Computed values

P-4m2 Ga2AsP(001) [zincblende (100)] on F-43m GaAs(100), fit 2 by HSE (remark: not checked against measurements) => valence offset (film less substrate) -0.19 eV, conduction offset (film less substrate) 0.24 eV
ErH2 on c-BN(001) by r²SCAN => interface energy 3.12 J/m²